{"compound": "Ga3B5N4As4", "space_group": "Cm", "system": "neutral As-on-B antisite (site 1 of 5), 32-atom cell, from the pure elements", "method": "PET-OMat-S (machine-learned potential)", "energy of formation [eV]": 3.19}
{"compound": "ZrTiPd14", "space_group": "P4/mmm", "system": "neutral Pd vacancy (site 3 of 5), 32-atom cell, from the pure elements", "method": "DFT-r2SCAN", "energy of formation [eV]": 1.66}
{"compound": "tetragonal FrRb2Au3", "space_group": "P4/mmm", "system": "neutral V_Au (next to 6 Au and 8 Rb), 24-atom cell, chemical potentials of the pure elements", "method": "DFT-PBEsol", "energy of formation [eV]": -0.19}
{"compound": "Zr4CN3", "space_group": "P-1", "system": "neutral C-on-N antisite (site 3 of 3), 32-atom cell, from the pure elements", "method": "r2SCAN+D3(BJ)-ATM", "remark": "doubtful: it includes the strain energy of another functional's geometry", "energy of formation [eV]": 1.52}
{"compound": "monoclinic PtPdNi3", "space_group": "C2/m", "system": "neutral Pd_Ni (next to 10 Ni and 2 Pt), 30-atom cell, chemical potentials of the pure elements", "method": "DFT-r2SCAN", "energy of formation [eV]": 0.15}
{"compound": "rhombohedral SrPdZnGa", "space_group": "R3m", "system": "neutral V_Pd, 32-atom cell, chemical potentials of the pure elements", "method": "WC", "remark": "doubtful: it includes the strain energy of another functional's geometry", "energy of formation [eV]": 1.81}
{"compound": "triclinic SrAg2BiF8", "space_group": "P-1", "system": "neutral V_Ag, 36-atom cell, chemical potentials of the pure elements", "method": "PET-MAD-S 1.6 (machine-learned potential)", "remark": "doubtful", "energy of formation [eV]": 2.19}
{"compound": "cubic Nb6MoSn", "space_group": "Pm-3", "system": "neutral Nb_Mo, 32-atom cell, chemical potentials of the pure elements", "method": "DFT-r2SCAN", "energy of formation [eV]": 0.04}